First-principles data

| compound | space group | case | lab value | functional | remark | result |
|---|---|---|---|---|---|---|
| Al$_{4}$MnRh$_{5}$ | P4/mmm, no. 123 | - | - | r2SCAN + spin-orbit coupling | - | orbital moment of Mn for c-axis magnetisation 0.016 Bohr magnetons; orbital moment μ$_{L}$ of Mn for spins parallel to the a axis 0.016 Bohr magnetons |
| TcOs | P-6m2 | - | - | r2SCAN | - | principal EFG component V$_{zz}$ at the Os site -5.03 ×10²¹ V/m²; EFG asymmetry (Os) 0.00 |
| Ag$_{2}$CdS$_{3}$SeSn | Cm, no. 8 | N atom occupying a Se lattice site | - | DD-RSH-CAM | - | acceptor ionization energy (0/1-) 0.74 eV; trap depth E$_{c}$ − E$_{t}$ (0/1-) 0.75 eV |
| MnSe5 | P2/m | - | - | r2SCAN + spin-orbit coupling | - | m$_{orb}$(Mn) for M ∥ [1 0 0.87] 0.027 Bohr magnetons |
| scheelite-type O$_{4}$VY | - | Si atom occupying a vanadium lattice site, at the allowed chemical potentials that minimize its formation energy | - | r2SCAN with HSE06 band edges | further charges may be stable | formation energy at the VBM for charge state 0 1.57 eV; formation energy at the VBM for charge state -1 2.86 eV |
| FeIr$_{6}$Mo | P4/mmm, no. 123 | - | - | r2SCAN + spin-orbit coupling | - | magnetocrystalline anisotropy energy per unit volume 1.92 MJ/m³; MCA energy 1.4 meV per magnetic atom |
| InSbSe | Cm | - | - | r2SCAN+rVV10 | - | 1D u$_{rms}$(In) at 298 K 0.125 angstrom; 1D u$_{rms}$(Sb) at 298 K 0.116 angstrom; 1D u$_{rms}$(Se) at 298 K 0.126 angstrom |
| LaPtRhY | Amm2, no. 38 | - | - | r2SCAN | - | principal EFG component V$_{zz}$ at the Pt site 22.4 ×10²¹ V/m²; EFG asymmetry (Pt) 0.55 |
| GaMn$_{2}$Ti$_{3}$ | P4/mmm, no. 123 | - | - | r2SCAN | - | energy above the ground-state hull 17 meV/atom |
| MnSe | P4/nmm, no. 129 | - | MnSe (Fm-3m): Néel temperature = 160 K | r2SCAN | - | Néel temperature 420 K; magnetic ordering temperature in the mean-field approximation 1150 K; magnon bandwidth 127 meV; maximum magnon velocity 38 km/s |
| ordered Mg$_{0.8}$Cd$_{0.2}$Se | P3m1, no. 156 | missing Se atom, site 1a: 0 0 0.72 | - | HSE06 | - | trap level E$_{t}$ − E$_{v}$ (2+/0) 1.27 eV; trap depth E$_{c}$ − E$_{t}$ (2+/0) 1.35 eV |
| AgGeSiP3 | Cm | Sb on Ge's site | - | HSE06 | - | acceptor ionization energy (0/1-) 0.04 eV; trap depth E$_{c}$ − E$_{t}$ (0/1-) 0.27 eV |
| Ca3AuSi3 | C2/m | 197Au Mössbauer spectrum | - | r2SCAN | - | electric quadrupole splitting at the gold nucleus 4.87 mm/s; principal EFG component V$_{zz}$ at the Au site 45.9 ×10²¹ V/m²; EFG asymmetry (Au) 0.01 |
| F$_{12}$Fr$_{4}$Hg$_{3}$Rb | Im-3m, no. 229 | - | - | r2SCAN | - | principal EFG component V$_{zz}$ at the Hg site -15.5 ×10²¹ V/m²; EFG asymmetry (Hg) 0.00; unsigned quadrupole coupling constant (QCC) of Hg 145 MHz |
| Al$_{2}$PtV | P4/mmm, no. 123 | - | - | r2SCAN | - | principal EFG component V$_{zz}$ at the Pt site 24.1 ×10²¹ V/m²; EFG asymmetry (Pt) 0.00 |
| BaSrCa2Rh | P4/mmm | - | - | r2SCAN | - | EFG asymmetry (Ca) 0.05 |